non-crystalline Al₂O₃ carrying 7.2 OH per nm² of surface, N atom (bonded to C and N, and to Al of the surface) of intact adsorbed 1,2,4-triazole, coverage 0.90 per nm²
functional: HSE06 ΔSCF on r2SCAN+rVV10 geometries
remark: not checked against measurements; one small patch, and a learned potential made the glass; the surface is metastable, as it has a lower form
core-level N 1s binding-energy shift (relative to N bonded to C and N in gaseous triazole): 0.27 eV

clean Si(001)-2×1, strained by −1.5% in its plane, reaction In (adatom) + Si (top layer) → In (top layer) + Si (adatom) (an adatom's exchange into the top layer), 2.29 nm² cell
functional: r2SCAN+rVV10
ΔZPE‡: -0.02 eV
change in zero-point energy on reaction: 0.00 eV

the gas-phase dissociative ionization e⁻ + SiH3I → SiH2I⁺ + H + 2 e⁻
functional: r2SCAN-D4//ωB97X-D3(BJ)
remark: not checked against measurements
thermochemical threshold at 0 K: 11.39 eV

m-phase Hf₀.₅Zr₀.₅O₂ (P21/c) with a germanium content of 25% of all cations, stress-free, one quasi-random Hf12Zr12Ge8O64 cell
functional: PBEsol
remark: not checked against measurements; the monoclinic phase is strongly distorted
direction-averaged optical permittivity: 5.06